DFT results

crystal	space group	system	theory	remark	result
ZrPCl	#156	ε_biax = +2.4% in the (0001) plane, all other strains zero	PET-OMAD-S+D3(BJ) (machine-learned potential)	-	lowest optical phonon at the zone centre (negative if imaginary) 136.3 cm⁻¹
RuFe2Pd	#123	-	DFT (PBEsol)	not the ground state	lattice constant a 2.973 Å; lattice constant c 5.884 Å; density 10.19 g/cm³; mean distance to the nearest neighbour 2.544 Å; shortest distance from Fe to its first shell of neighbours 2.522 Å; longest distance from Fe to its first shell of neighbours 3.095 Å